compound, space group, method, result
Mg2Pd6BP, P-1, r2SCAN, elastic constant (C11) 187 GPa; elastic constant (C12) 96.0 GPa; elastic constant (C13) 110 GPa; elastic constant (C22) 205 GPa; elastic constant (C23) 118 GPa; elastic constant (C33) 190 GPa
trigonal Zr₂Te₂Se, "P3̄m1, trigonal", r²SCAN+rVV10, states at the Fermi level 0.33 per eV per atom
tetragonal intermetallic ScPt₂Au, "P4/mmm, tetragonal", r2SCAN, colour CIELAB (L*) 85; colour CIELAB (a*) -1; colour CIELAB (b*) -3; colour CIELAB (C*) 3
rhombohedral cesium rubidium potassium fluoride (CsRb₄K₃F₈), "R3̄m, rhombohedral", r2SCAN, field gradient Vzz (Cs) 4.34 ×10²¹ V/m²; field gradient's asymmetry (Cs) 0.00; quadrupole coupling size (Cs) 0.360 MHz; highest NQR line (Cs) 0.077 MHz; field gradient Vzz (K) -0.85 ×10²¹ V/m²; field gradient's asymmetry (K) 0.02
AgAu2Bi, P4/mmm, r2SCAN, volume 20.6 Å³ per atom
Ti4SnBiN2, P-6m2, r2SCAN, colour CIELAB (L*) 78; colour CIELAB (a*) 3; colour CIELAB (b*) 2; colour CIELAB (C*) 4
Bi3HfNbO9, P21, r2SCAN, bulk over shear modulus 1.28; longitudinal sound speed 4.07 km/s; transverse sound speed 2.51 km/s; mean sound speed 2.77 km/s; Debye temperature 341 K; minimum lattice thermal conductivity 0.86 W/(m K)
monoclinic lanthanum platinum phosphide (La₂Pt₆P), "C2/m, monoclinic", r2SCAN, absorption of a small sphere in water (400 to 700 nm) 15 μm²/μm³; absorption of a small sphere in water (700 to 1350 nm) 4.7 μm²/μm³
PrCu3Ru4O12, Im-3, r²SCAN+U, "electrons per atom (filled shells, O 2p) 4.9; band centre from the Fermi level (filled shells, O 2p) -4.89 eV"
ScRhIn, Cmcm, r2SCAN, states at the Fermi level per eV per atom of its element (Sc 3d) 0.61; states at the Fermi level per eV per atom of its element (Rh 4d) 0.39; states at the Fermi level per eV per atom of its element (In 5s) 0.037; states at the Fermi level per eV per atom of its element (In 5p) 0.46
hexagonal intermetallic Sc₆RuIn₂, "P6̄2m, hexagonal", r2SCAN, interband ε2 (0.5 eV) 54; interband ε2 (0.75 eV) 47; interband ε2 (1 eV) 30; interband ε2 (1.25 eV) 22; interband ε2 (1.5 eV) 17; interband ε2 (2 eV) 12
triclinic MgFe₂SbO₆, "P1, triclinic", r²SCAN+U, "electrons per atom (filled shells, Fe 3d) 5.9; band centre from the valence band top (filled shells, Fe 3d) -5.21 eV; electrons per atom (filled shells, Sb 5s) 0.7; band centre from the valence band top (filled shells, Sb 5s) -9.80 eV; electrons per atom (filled shells, Sb 5p) 1.0; band centre from the valence band top (filled shells, Sb 5p) -6.49 eV"